DFT results

formula & case & theory & remark & ΔE_uptake of the ligand [eV] \\
\hline
amorphous HfO2 with 6.7 F per nm² & reaction Hf* + F* + SiBr4(g) → HfBr* + SiFBr3(g) at a top Hf atom (originally bonded to 5 F and 1 O), 1.19 nm² cell & RPBE//r2SCAN+rVV10 & not checked against measurements; one patch of a glass that a learned potential made; the surface is metastable, as it has a lower form & -0.09 \\
α-AlF3(01-12) with one added AlF3 unit & reaction Al(hfac)* + F* + Hhfac(g) → Al(hfac)2* + HF(g) at the added Al atom (originally bonded to 5 F), 1.92 nm² cell & ωB97M-V//r2SCAN+rVV10 & not checked against measurements; a state may be metastable; crowded by its periodic images & -0.90 \\
Al2O3(0001) (α phase, bare surface) & reaction Al(OCH3)* + CH3OH(g) → Al(OCH3)2* + H* (on O) at a top Al atom (originally bonded to 3 O), 1.37 nm² cell & r2SCAN+rVV10 & not checked against measurements & -2.53 \\